Formula	Symmetry	System	Functional	Remark	Principal ⁹¹Zr hyperfine value (smallest in size) [MHz]	Principal ⁹¹Zr hyperfine value (middle in size) [MHz]	Principal ⁹¹Zr hyperfine value (largest in size) [MHz]
monoclinic zirconium(IV) oxide	No. 14	Ru_Zr, charge +1, spin 3/2, about C1 symmetry, nucleus: Zr with 7 O at 2.04 to 2.25 Å, 3.2 Å from the atom with the most spin	HSE06 hybrid DFT	hardly checked against measurements for such a metal; the isotropic part is numerically unsure by about 3 MHz; the isotropic part lacks core polarization	-5.85	-6.35	-9.03
zinc-blende gallium monoarsenide	-	Zr_Ga, charge 0, spin 1/2, about D2 symmetry, nucleus: Zr with 4 As at 2.61 Å, part of the defect and with the most spin	HSE06 hybrid DFT	hardly checked against measurements for such a metal; much of the isotropic part may be the PAW potential's error; the isotropic part is numerically unsure by about 3 MHz; the orbital term is left out, and may be large; the isotropic part lacks core polarization	30.1	41.8	85.8